An O atom (bonded to 2 Ga and 1 Zn; 3.66 Å from the defect) at an O vacancy holding two H (charge 0; as two H on metals; the missing O was bonded to 2 In and 1 Ga; nearest metals Ga at 1.8 Å, In at 2.3 Å, In at 2.4 Å, Ga at 3.2 Å and Ga at 3.4 Å) in amorphous InGaZnO4 of low density (5.24 g/cm³) was studied in DFT (r2SCAN) (remark: such values missed their lab check; a learned potential made the glass), where its ¹⁷O QCC (C_Q) equals 5.30 MHz and its quadrupolar asymmetry parameter η$_Q$ equals 0.63.